Formula & Space group & Method & Permittivity at 633 nm (ε1) & Permittivity at 633 nm (ε2) \\
\hline
Na$_{2}$Sc$_{2}$Bi$_{2}$O & I4/mmm & r2SCAN & 7.1 & 6.2 \\
Zr$_{3}$Ir$_{2}$AuAl$_{3}$ & P$\bar{6}$2m & r2SCAN & 3.1 & 27 \\
Ca$_{6}$AuSb$_{2}$ & P$\bar{6}$2m & r2SCAN+rVV10 & -0.73 & 9.5 \\
CsPd$_{2}$Bi & Pmmn & r2SCAN+rVV10 & 3.5 & 5.6 \\
CaAuSi & P$\bar{6}$m2 & r2SCAN & -5.8 & 8.2 \\
VFeCoRu & Pmmm & r2SCAN & 5.3 & 32 \\
Zr$_{6}$ZnIn$_{5}$ & Cmmm & r2SCAN & 2.9 & 16 \\
Nb$_{6}$AuAl & Pm$\bar{3}$ & r2SCAN & -9.5 & 30 \\
Hf3Zr2Sn2 & C2/m & r2SCAN & 0.61 & 21 \\
Hf$_{6}$IrAl$_{2}$ & P$\bar{6}$2m & r2SCAN & 4.4 & 17 \\
Ti$_{3}$CrCo$_{2}$ & Cmmm & r2SCAN & 7.2 & 24 \\
PdAu3Zn2 & C2/m & r2SCAN & -13 & 11 \\
MgPt15Zn4 & P4/mmm & r2SCAN & -5.9 & 26 \\
Ba3Rh4Ga4 & I-43m & r2SCAN & -4.8 & 12 \\
Mn$_{2}$Fe & I4/mmm & r2SCAN & -7.7 & 17 \\
Sr$_{2}$MgPt$_{3}$Sn$_{4}$ & P$\bar{4}$m2 & r2SCAN & -6.1 & 11 \\